Simulation summary

When RhSrSi2 [Cmcm, #63] is calculated with r²SCAN, the width of the hyperbolic region is 0.00 eV and the mean interband ε″ (800–2500 nm) is 25.
We ran r²SCAN on Al9Ni2Mg [I4_1/amd, #141] and found that its width of the hyperbolic region is 0.00 eV and its mean interband ε″ (800–2500 nm) is 88.
We ran r²SCAN on Ga2Ir3Ba [P6/mmm, #191] and found that its width of the hyperbolic region is 0.00 eV and its mean interband ε″ (800–2500 nm) is 38.
We ran r²SCAN on Y6Ru5Cu [Cmmm] and found that its width of the hyperbolic region is 0.00 eV and its mean interband ε″ (800–2500 nm) is 32.
When IrCoV2 [P4/mmm, #123] is calculated with r²SCAN, the width of the hyperbolic region is 0.00 eV and the mean interband ε″ (800–2500 nm) is 37.
When In9MgY2 [P4/mmm, #123] is calculated with r²SCAN, the width of the hyperbolic region is 0.00 eV and the mean interband ε″ (800–2500 nm) is 63.
When AlCu3 [I4/mmm, #139] is calculated with r²SCAN, the width of the hyperbolic region is 0.00 eV and the mean interband ε″ (800–2500 nm) is 11.
When Ti2Nb6Rh [C2/m] is calculated with r²SCAN, the width of the hyperbolic region is 0.00 eV and the mean interband ε″ (800–2500 nm) is 66.